Calculated properties

cubic Pt [Fm-3m] | r²SCAN | near-Fermi-level density of states (DOS, window half-width ≈ 0.2 eV) 1.788 states/eV per atom | mean magnitude of the group velocity on the Fermi surface 4.192 10⁵ m/s | VRH shear modulus G 58.11 GPa | VRH Young's modulus 162.4 GPa | second-order elastic constant C11 321.7 GPa | second-order elastic constant C12 236.9 GPa [observed: shear modulus 60.8 GPa (293 K), Young's modulus 170 GPa (fcc), C11 346.7 GPa (cubic, single crystal), C12 250.7 GPa (single crystal, 300 K)]
Nb2W3 [R-3m] | HSE (remark: doubtful: it includes the strain energy of another functional's geometry) | E_f -0.07 eV atom⁻¹